{"formula": "RbAsO₂ (rubidium metaarsenite)", "sg": "Pbcm", "case": "electrons", "xc": "r2SCAN+SOC", "Seebeck coefficient at 300 K (doping 1e+18 per cm³) [μV/K]": -734, "Seebeck coefficient at 300 K (doping 1e+19 per cm³) [μV/K]": -536, "Seebeck coefficient at 300 K (doping 1e+20 per cm³) [μV/K]": -338, "Seebeck coefficient at 300 K (doping 1e+21 per cm³) [μV/K]": -146}
{"formula": "silver scandium fluoride (Ag₅ScF₈)", "sg": "C2", "case": "holes", "xc": "r2SCAN+SOC", "remark": "The undoped crystal's own electrons and holes change the coefficient by 10 μV/K or more up to 10¹⁹ per cm³ at 900 K, and the second set's often at heavier doping and lower temperature too. Those values, of which some even have their sign reversed, hang on the gap, and on giving electrons and holes the same relaxation time. r2SCAN usually makes a gap too narrow. HSE06 gives these bands a gap of 2.71 eV; The holes are so heavy that they may hop rather than move in bands, which the calculation assumes", "Seebeck coefficient at 300 K (doping 1e+18 per cm³) [μV/K]": 762, "Seebeck coefficient at 300 K (doping 1e+19 per cm³) [μV/K]": 564, "Seebeck coefficient at 300 K (doping 1e+20 per cm³) [μV/K]": 366, "Seebeck coefficient at 300 K (doping 1e+21 per cm³) [μV/K]": 170}
{"formula": "silver cadmium aluminum sulfide (AgCd₂AlS₄)", "sg": "I4̄2m", "case": "electrons", "xc": "HSE06+SOC", "Seebeck coefficient at 300 K (doping 1e+18 per cm³) [μV/K]": -296, "Seebeck coefficient at 300 K (doping 1e+19 per cm³) [μV/K]": -123, "Seebeck coefficient at 300 K (doping 1e+20 per cm³) [μV/K]": -32}
{"formula": "CaAl2Si2O8", "sg": "P21", "case": "holes", "xc": "HSE06+SOC", "remark": "The holes are so heavy that they may hop rather than move in bands, which the calculation assumes", "Seebeck coefficient at 300 K (doping 1e+18 per cm³) [μV/K]": 689, "Seebeck coefficient at 300 K (doping 1e+19 per cm³) [μV/K]": 491, "Seebeck coefficient at 300 K (doping 1e+20 per cm³) [μV/K]": 294, "Seebeck coefficient at 300 K (doping 1e+21 per cm³) [μV/K]": 107}
{"formula": "magnesium zirconium oxide (MgZr₄O₉)", "sg": "C2/m", "case": "holes", "xc": "HSE06+SOC", "remark": "The holes are so heavy that they may hop rather than move in bands, which the calculation assumes", "Seebeck coefficient at 300 K (doping 1e+18 per cm³) [μV/K]": 617, "Seebeck coefficient at 300 K (doping 1e+19 per cm³) [μV/K]": 418, "Seebeck coefficient at 300 K (doping 1e+20 per cm³) [μV/K]": 223, "Seebeck coefficient at 300 K (doping 1e+21 per cm³) [μV/K]": 56}
{"formula": "ordered MgTe₀.₇₅Se₀.₂₅", "sg": "P4̄m2", "case": "electrons", "xc": "HSE06+SOC", "Seebeck coefficient at 300 K (doping 1e+18 per cm³) [μV/K]": -302, "Seebeck coefficient at 300 K (doping 1e+19 per cm³) [μV/K]": -128, "Seebeck coefficient at 300 K (doping 1e+20 per cm³) [μV/K]": -35}
{"formula": "AgAlTeSe", "sg": "Cc", "case": "holes", "xc": "r2SCAN+SOC", "Seebeck coefficient at 300 K (doping 1e+18 per cm³) [μV/K]": 435, "Seebeck coefficient at 300 K (doping 1e+19 per cm³) [μV/K]": 249, "Seebeck coefficient at 300 K (doping 1e+20 per cm³) [μV/K]": 124, "Seebeck coefficient at 300 K (doping 1e+21 per cm³) [μV/K]": 80}
{"formula": "scandium vanadium oxide (ScV₃O₉)", "sg": "C2/c", "case": "holes", "xc": "HSE06+SOC", "remark": "The holes are so heavy that they may hop rather than move in bands, which the calculation assumes", "Seebeck coefficient at 300 K (doping 1e+18 per cm³) [μV/K]": 767, "Seebeck coefficient at 300 K (doping 1e+19 per cm³) [μV/K]": 568, "Seebeck coefficient at 300 K (doping 1e+20 per cm³) [μV/K]": 369, "Seebeck coefficient at 300 K (doping 1e+21 per cm³) [μV/K]": 166}
{"formula": "CaAs₂O₆", "sg": "P3̄1m", "case": "electrons", "xc": "HSE06+SOC", "Seebeck coefficient at 300 K (doping 1e+18 per cm³) [μV/K]": -396, "Seebeck coefficient at 300 K (doping 1e+19 per cm³) [μV/K]": -206, "Seebeck coefficient at 300 K (doping 1e+20 per cm³) [μV/K]": -66}
{"formula": "barium magnesium gallium phosphide (Ba₂MgGa₂P₄)", "sg": "C2/m", "case": "electrons", "xc": "HSE06+SOC", "Seebeck coefficient at 300 K (doping 1e+18 per cm³) [μV/K]": -525, "Seebeck coefficient at 300 K (doping 1e+19 per cm³) [μV/K]": -332, "Seebeck coefficient at 300 K (doping 1e+20 per cm³) [μV/K]": -162, "Seebeck coefficient at 300 K (doping 1e+21 per cm³) [μV/K]": -22}
{"formula": "Ga₂Cu₂TeS₃", "sg": "C2", "case": "electrons", "xc": "r2SCAN+SOC", "Seebeck coefficient at 300 K (doping 1e+18 per cm³) [μV/K]": -258, "Seebeck coefficient at 300 K (doping 1e+19 per cm³) [μV/K]": -98, "Seebeck coefficient at 300 K (doping 1e+20 per cm³) [μV/K]": -29}
{"formula": "NbSiSb", "sg": "P4/nmm", "case": "electrons", "xc": "r2SCAN+SOC", "remark": "The undoped crystal's own electrons and holes change the coefficient by 10 μV/K or more up to 10²¹ per cm³ at 300 K, up to 10²¹ at 600 K and up to 10²¹ at 900 K, and the second set's often at heavier doping and lower temperature too. Those values hang on the overlap, and on giving electrons and holes the same relaxation time. HSE06 gives these bands no gap", "Seebeck coefficient at 300 K (doping 1e+18 per cm³) [μV/K]": -7, "Seebeck coefficient at 300 K (doping 1e+19 per cm³) [μV/K]": -7, "Seebeck coefficient at 300 K (doping 1e+20 per cm³) [μV/K]": -8, "Seebeck coefficient at 300 K (doping 1e+21 per cm³) [μV/K]": -6}
{"formula": "HgAg₂GeO₄", "sg": "Fmm2", "case": "electrons", "xc": "HSE06+SOC", "Seebeck coefficient at 300 K (doping 1e+18 per cm³) [μV/K]": -324, "Seebeck coefficient at 300 K (doping 1e+19 per cm³) [μV/K]": -143, "Seebeck coefficient at 300 K (doping 1e+20 per cm³) [μV/K]": -41}
{"formula": "Li₃ScB₂O₆", "sg": "P2₁/c", "case": "holes", "xc": "r2SCAN+SOC", "Seebeck coefficient at 300 K (doping 1e+18 per cm³) [μV/K]": 706, "Seebeck coefficient at 300 K (doping 1e+19 per cm³) [μV/K]": 508, "Seebeck coefficient at 300 K (doping 1e+20 per cm³) [μV/K]": 314, "Seebeck coefficient at 300 K (doping 1e+21 per cm³) [μV/K]": 141}
{"formula": "Bi4GeSe7", "sg": "P-3m1", "case": "electrons", "xc": "HSE06+SOC", "Seebeck coefficient at 300 K (doping 1e+18 per cm³) [μV/K]": -260, "Seebeck coefficient at 300 K (doping 1e+19 per cm³) [μV/K]": -108, "Seebeck coefficient at 300 K (doping 1e+20 per cm³) [μV/K]": -34}
{"formula": "barium zinc arsenide (Ba₃Zn₂As₄)", "sg": "C2/m", "case": "holes", "xc": "HSE06+SOC", "Seebeck coefficient at 300 K (doping 1e+18 per cm³) [μV/K]": -2, "Seebeck coefficient at 300 K (doping 1e+19 per cm³) [μV/K]": 11, "Seebeck coefficient at 300 K (doping 1e+20 per cm³) [μV/K]": 72, "Seebeck coefficient at 300 K (doping 1e+21 per cm³) [μV/K]": 6}